hexagonal lanthanum fluoride sulfide in P63/mmc was studied in r2SCAN, where its mean on-site interatomic force constant (IFC) for La equals 145 N/m, its mean on-site interatomic force constant (IFC) for S equals 84 N/m and its mean on-site interatomic force constant (IFC) for F equals 95 N/m.
orthorhombic BaAg2GeSe4 in I222 was studied in r2SCAN+rVV10, where its mean on-site interatomic force constant (IFC) for Ag equals 52 N/m, its mean on-site interatomic force constant (IFC) for Ba equals 57 N/m, its mean on-site interatomic force constant (IFC) for Ge equals 216 N/m and its mean on-site interatomic force constant (IFC) for Se equals 109 N/m.
Within r2SCAN, wolframite indium tantalate in P2/c is found to have a mean on-site interatomic force constant (IFC) for In of 253 N/m, a mean on-site interatomic force constant (IFC) for Ta of 531 N/m and a mean on-site interatomic force constant (IFC) for O of 233 N/m.
monoclinic Y(SeO3)F in P21/m was studied in r2SCAN, where its mean on-site interatomic force constant (IFC) for Y equals 244 N/m, its mean on-site interatomic force constant (IFC) for Se equals 565 N/m, its mean on-site interatomic force constant (IFC) for O equals 237 N/m and its mean on-site interatomic force constant (IFC) for F equals 89 N/m.